{"formula": "amorphous InGaZnO4 of low density (4.75 g/cm³)", "case": "O atom (bonded to 1 In and 2 Ga at 1.83 to 2.10 Å) (the lower in coupling of 2 such), defect-free, quenched sample 6", "xc": "r²SCAN with semicore states", "remark": "such values missed their lab check; a learned potential made the glass", "nuclear quadrupole coupling constant C_Q of ¹⁷O [MHz]": 4.64}